Simulation summary

## isolated slab with 6 metal-atom layers built from bulk ferroelectric Pca21 Hf0.5Zr0.5O2 in the (100) orientation, polarization along c, layer-ordered Hf/Zr, 1×2 surface cell, clean faces, 2 In on Hf sites and 1 O vacancy per 51 Å², dopants in the second cation layer on the side whose vacuum level was lower in the undoped film
PBEsol on r²SCAN+rVV10 geometries results
remark: not checked against measurements
solution energy (taking up bixbyite In2O3 and giving off monoclinic HfO2): 0.625 eV per In
change on doping in the vacuum-level step (face with the higher vacuum level before doping minus face with the lower vacuum level before doping): -0.16 eV